DFT results

Crystal, Space group, Case, Functional, Remark, Result
bare (110)-oriented tungsten surface, -, "O atom (in C5O5W; bonded to C; one of 3 alike) of the adsorbed product of the step W(CO)6 → W(CO)5* + CO*, coverage = 0.88/nm2", r2SCAN on r2SCAN+rVV10 geometries, the product may have lower forms, O Bader charge (ground state) -1.13 e; atoms-in-molecules (AIM) charge on O with the core vacancy present and its charge counted -0.73 e; Bader electrons gained by the adsorbate upon core-hole creation (overestimates the charge transfer) 0.93; spread of the O 1s initial-state shifts across like atoms (highest minus lowest) 0.21 eV
a-In–Ga–Zn–O with cation ratio In:Ga:Zn = 2:3:1, -, "In atom (bonded to 6 O; 2.69 Å from the defect) at interstitial H (charge +1; as a hydroxyl; nearest metals In at 2.7 Å, In at 2.8 Å, In at 2.9 Å, In at 2.9 Å and In at 3.0 Å)", HSE06 on r2SCAN geometries, "such values missed their lab check, which had only other elements; a learned potential made the glass", C_Q (e²qQ/h) of ¹¹⁵In -158 MHz
rupture of the silicon-silicon bond in SiH(OSiH₃)₂-SiH₃ (a molecular model of native oxide on Si) on attack by the HF₂⁻ ion in water, -, "with 3 extra explicit water molecules and 1 M etchant, via an associative route", ωB97M-V/SMD//B3LYP-D4, "this method missed its lab check; no saddle was found, so a constrained structure stands in for it", "Eel(TS1) − Eel(separated reactants) for Si–F bond formation with H transfer -5.0 kJ/mol; ΔE‡_elec (separated reactants → TS2, Si–Si bond rupture) -9.8 kJ/mol"
gaseous GaCl, -, name: gallium monochloride, ωB97M-V//ωB97X-D3(BJ), -, change in cation energy upon geometry optimization from the neutral structure -0.07 eV
O vacancy with added H and OH near the interface of amorphous SiO2 on amorphous InGaZnO4 (model 2), -, 1.7 Å into the a-SiO₂ from interface 1, HISS, one site in one model; shallow levels aren't counted; a lower structure may be missing, stable defect charge from VBM to CBM of amorphous InGaZnO₄ 0.00 e
"the aqueous conversion of [ZrF(OH)(H2O)6]²⁺ (dodecahedral, singlet) to [ZrF(OH)(H2O)4]²⁺ (octahedral, singlet)", -, balanced by liquid water, r2SCAN-D4/SMD//B3LYP-D4 with no outer waters, not checked against measurements, standard Gibbs free energy change at 25 °C 10.3 kJ/mol
a-Al₂O₃ with an OH site density of 7.2 sites/nm², -, "reaction [C2H5O]* + Mo(NtBu)2(NMe2)2 → NMe2* + [C2H5O]Mo(NtBu)2(NMe2) (Mo(NtBu)2(NMe2)2 = bis(tert-butylimido)bis(dimethylamido)molybdenum) at a full inhibitor layer of ethanol (bound by EtOH + OH* → C2H5O* + H2O; 5.4 per nm²), less one molecule per cell,, 1.11 nm² slab cell, gas phase at 10 Pa", transition-state theory on r2SCAN+rVV10, "not checked against measurements; from a constrained structure, not a true saddle; in the adsorbed product the ligand only bridges to the surface; one patch of a glass that a learned potential made; the constraint may raise the top; the slab has a lower form; with estimated vibrations", "log kb (base 10, backward reaction, s⁻¹) at 250 °C 7.5"
α-quartz SiO₂, -, H incorporated on the O sublattice, hybrid DFT (HSE06), this method missed its lab check on levels, "zero-phonon line for hole capture in charge state 0 4.98 eV; lattice reorganization energy λ (h⁺ capture, initial q = 0) 1.77 eV; mean phonon energy ħω for hole capture at q = 0 107 meV; classical activation barrier to radiationless hole capture at a centre of charge 0 1.46 eV; luminescence band maximum for radiative capture of a hole by the defect with charge 0 3.21 eV; emission linewidth at 300 K for hole capture by the 0 charge state 1.04 eV"
amorphous In-Ga oxide (In:Ga = 1:1), -, "In atom (bonded to 5 O; to 6 O without the defect; 2.76 Å from the defect) at an O vacancy holding one H (charge +1; as H on metal; the missing O was bonded to 2 In and 1 Ga; nearest metals Ga at 1.7 Å, In at 2.1 Å, In at 2.8 Å, Ga at 3.1 Å and Ga at 3.2 Å)", LAK on r2SCAN geometries, "such values missed their lab check, which had only other elements; a learned potential made the glass", C_Q (e²qQ/h) of ¹¹⁵In 322 MHz
AlCl₃(ads) → AlCl₂(ads) + Cl(ads) on Al-terminated γ-TiAl(110), -, -, harmonic transition-state theory on rev-vdW-DF2, this method missed its lab check on barriers, "log10 kf(200 °C) in s⁻¹ 10.5; log10 kf(300 °C) in s⁻¹ 10.9; log10 kf(400 °C) in s⁻¹ 11.2; log10 of the reverse rate constant in s⁻¹ at 300 °C, per site at unit coverages 11.7; log10 of the probability of reaction per surface impingement from the gas at 300 °C 0.0"
exchange reaction MoF₆(g) + TiCl₄(g) → MoClF₅(g) + TiCl₃F(g), -, -, ωB97X-D3(BJ), -, d(Mo–Cl) of the new bond in the first product 2.24 Å; BO_Mayer(Mo–Cl) of the new bond in product 1 1.19; q_Hirshfeld(Mo) in product 1 1.06 e; r_Ti–F (new bond in product 2) 1.73 Å; Mayer bond order of the new Ti-F bond in the second product 1.03; q_Hirshfeld(Ti) in product 2 0.52 e
BN, F-43m, "C on N's site next to interstitial H, in its lowest form at each charge", hybrid DFT (HSE06), the pair may not be bound; not checked against measurements, "defect relaxation volume in charge state -2 at EF = E_VBM 7.2 Å3; V_rel (q = -2, EF = CBM) 6.1 Å3; (dE_f/dε_∥)_min over orientations, (001) biaxial strain, tension positive, q = -2, EF = E_VBM -288 meV/%; upper bound over defect orientations of the formation energy change per unit tensile biaxial strain in the (001) plane, charge -2, Fermi level at VBM -269 meV/%; strain derivative of the defect formation energy for uniaxial stress along [110] (tensile strain positive), charge state -2, EF at the VBM, minimum over defect orientations -166 meV/%; maximum strain derivative of the defect formation energy over orientations, uniaxial tension along [110], charge state -2, Fermi level at the VBM -125 meV/%"
freestanding (011)-oriented monoclinic ZrO₂ (P21/c) thin film with a thickness of 8 cation layers, -, 1 × (2 N replacing 3 O) per surface in a 38 Å² cell, r2SCAN on r2SCAN+rVV10 geometries, not checked against measurements, "specific surface energy (mean of both faces, relative to the crystal and free NH3 and H2O at 0 K) 3.69 J/m2; excess energy over the bulk monoclinic (P21/c) polymorph and free NH₃ and H₂O molecules at 0 K 1091.0 meV per cation; ΔE per 3 O → 2 N substitution (vs. bare film, NH₃ in, H₂O out, negative if favorable) 4.966 eV; absolute difference in E_vac between the top and bottom surfaces 0.00 eV"
4H-SiC, -, "complex formed by a C antisite on the Si site and As incorporated on the Si sublattice, 4H, q = +1, C1 defect symmetry", RPBE at r2SCAN's lattice, "the defect has a further local mode, which wasn't calculated", ⟨d(C–C)⟩ over 4 C neighbors of the defect C 1.663 Å
an isolated pair of neutral F and Pb atoms, -, "lowest electronic state found, relative to the separate atoms", scalar-relativistic r2SCAN, "not checked against measurements; lacks spin-orbit coupling, which matters here", interaction energy at a separation of 1.5 Å 2.917 eV; interaction energy at a separation of 1.6 Å -0.598 eV; interaction energy at a separation of 1.8 Å -3.867 eV
(2×1) Si(001) with H termination everywhere else, -, "band of the umbrella of SiH3 bonded to Ge (mixed with the umbrella of SiH3 bonded to Si; one mode per cell) at the reacting site after the step Si2H6(g) → SiH3* + SiH3* (at neighbouring atoms of two dimers in one row (bare Si and bare Ge)), supercell cross-section 2.4 nm²", r2SCAN+rVV10, the product may have lower forms, ν̃_harm 848 cm-1; harmonic wavenumber with deuterium substituted for hydrogen 629 cm-1
2H-MoSe₂ (P63/mmc) containing 2.0×10²¹ cm⁻³ substitutional Re_Mo defects (12.5% of Mo sites), -, "undoped r2SCAN+rVV10 cell shape and volume, layered bulk with periodically placed neutral dopants", r2SCAN on r2SCAN+rVV10 geometries, not checked against measurements, spin-orbit correction to the Fermi energy measured from the conduction band minimum of the undoped host with rigid bands at the same electron density -0.002 eV
a-Al₂O₃-coated a-SiO₂, -, Si atom (bonded to 4 O at 1.55 to 1.76 Å; 2.3 Å from the defect's centre; 0.2 Å into the amorphous Al2O3 from the interface) at an O vacancy with added H (charge +3; 1.9 Å into the amorphous Al2O3 from the interface) in a stack, HSE06 ΔSCF, atoms' shifts narrowly missed their lab check; one small model of the interface; includes a wider rearrangement of the stack; atoms move off their sites; the passivant doesn't stay bonded at the defect; the frozen core made Si's shifts 12% too large in test molecules; includes this model's interface dipole, Si 2p core-level shift with respect to the mean binding energy in the interior of a-SiO₂ without the defect 1.53 eV
amorphous In-Ga-Zn oxide (In:Ga:Zn = 2:1:1), -, "O atom (bonded to 1 Ga and 3 Zn; 3.37 Å from the defect) at interstitial H (charge +1; as a hydroxyl; nearest metals Ga at 2.3 Å, In at 2.4 Å, Ga at 2.5 Å, Ga at 2.8 Å and In at 3.0 Å)", DFT (r2SCAN), such values missed their lab check; a learned potential made the glass, nuclear quadrupole coupling constant C_Q of ¹⁷O -2.77 MHz; electric field gradient asymmetry parameter 0.33
amorphous In-Zn oxide (In:Zn = 1:3), -, "Zn atom (neighbours O at 1.96, 2.01 and 2.03 Å; H at 1.67 Å; nearest metal Zn at 2.83 Å; 1.67 Å from the defect) at an O vacancy holding one H (charge +1; as H on metal; the missing O was bonded to 1 In and 3 Zn; nearest metals Zn at 1.9 Å, Zn at 1.9 Å, Zn at 2.5 Å, In at 2.7 Å and In at 3.3 Å)", r2SCAN ΔSCF, "not checked against measurements; a learned potential made the glass; the structure isn't a minimum in HSE06; without the cell's charged background, about 0.2 eV higher per unit of positive charge", "EB(Zn 2p) − ⟨EB(Zn 2p, defect-free film)⟩ 0.45 eV"
the gas-phase dissociative electron attachment e⁻ + CH2(SiCl3)2 → SiCl3CHSiCl3 + H⁻, -, parent molecule: bis(trichlorosilyl)methane, CCSD(T)//ωB97X-D3(BJ), not checked against measurements, minimum energy thermochemically required for the reaction at 0 K 3.55 eV
helium–xenon neutral-atom pair in isolation, -, "lowest state found, E(AB) − E(A) − E(B)", scalar-relativistic r2SCAN, this method missed its lab check on noble gases' repulsion below 80 eV, interaction energy at a separation of 0.1 Å 7222.6 eV; interaction energy at a separation of 0.125 Å 5005.2 eV; interaction energy at a separation of 0.15 Å 3669.4 eV; interaction energy at a separation of 0.2 Å 2196.7 eV; interaction energy at a separation of 0.25 Å 1411.6 eV; interaction energy at a separation of 0.3 Å 945.6 eV
gas-phase dissociative ionization e⁻ + InH2Me → InH2 + CH3⁺ + 2 e⁻, -, -, CCSD(T)//ωB97X-D3(BJ), not checked against measurements, minimum energy thermochemically required for the reaction at 0 K 12.54 eV
a-In–Ga–Zn–O with cation ratio In:Ga:Zn = 4:2:3, -, "In atom (bonded to 5 O at 2.04 to 2.20 Å), pristine, quenched model 3", LAK on r2SCAN geometries, "such values missed their lab check, which had only other elements; a learned potential made the glass", C_Q (e²qQ/h) of ¹¹⁵In -198 MHz
zinc-blende AlSb, -, Ru incorporated on the Al sublattice, r2SCAN+rVV10 with HSE06 band edges, -, no-phonon line energy for electron trapping by the defect in charge state +1 1.06 eV
gas-phase EI fragmentation pathway W(CF₃)Cl₅ + e⁻ → [WCl₅]⁺ + CF₃ + 2e⁻, -, -, ωB97M-V//ωB97X-D3(BJ), not checked against measurements, minimum energy thermochemically required for the reaction at 0 K 9.63 eV
CH₂NC* + O* -> CHNC* + OH* on Mo (111), -, -, optB88-vdW//rev-vdW-DF2, not checked against measurements, ΔrE for separately adsorbed species 0.31 eV
the gas-phase dissociative electron attachment e⁻ + HONO → NO⁻ + OH, -, parent molecule: nitrous acid, CCSD(T)//ωB97X-D3(BJ), not checked against measurements, minimum energy thermochemically required for the reaction at 0 K 2.00 eV
surface reaction AlBr(ads) + H(ads) → Al(ads) + HBr(ads) on Al-terminated Al₃Ta(110), -, -, harmonic transition-state theory on rev-vdW-DF2, "this method missed its lab check on barriers; the surface itself rearranges; only an estimate, as no saddle converged", "log10 of the forward rate coefficient in s⁻¹ per surface site at 200 °C, for unit coverages of the reactants 2.6; log10 of the forward rate coefficient in s⁻¹ per surface site at 300 °C, for unit coverages of the reactants 4.7; log10 of the forward rate coefficient in s⁻¹ per surface site at 400 °C, for unit coverages of the reactants 6.2"
wurtzite GaN, -, "H at an interstitial site, charge -1, C3v symmetry, local vibrational mode: the 2nd highest of 2", DFT (r2SCAN), -, kinetic energy distribution (KED) fraction for the H atom in the defect 0.94; tilt of the defect H atom's oscillation direction away from the c-axis 2 degrees
Mo vacancy in a stack of amorphous Al2O3 between Mo(110) electrodes with 6.2 more O per nm², -, "4.4 Å deep in the electrode from interface 1, site with 14 Mo nearest neighbours, areal density 8.9×10¹³ cm⁻²", hybrid DFT (HSE06), one site in one model; only its sign was checked against measurements, shift in electron barrier height (positive if the EWF increases) 0.01 eV
C, "Fd3̄m, cubic", "Ga substitutional, N↑ − N↓ equivalent to 1 μB at q = 0 and 0 μB at q = -1", HSE06 + one-dimensional multiphonon theory, "the carrier changes its orbital on the way; from an extrapolated curve; other routes probably dominate; such values missed their lab check badly, and real capture can be far faster", "direct multiphonon hole capture cross-section at 300 K, charge state -1 2.2e-16 cm²; direct multiphonon hole capture cross-section at 150 K, charge state -1 3.8e-16 cm²; direct multiphonon hole capture cross-section at 450 K, charge state -1 2.3e-16 cm²; hole capture coefficient Cp at 300 K by direct multiphonon capture, initial charge state -1 3.4e-09 cm³/s; apparent activation energy Eσ for hole capture at charge -1, from the cross-section near 300 K -0.01 eV"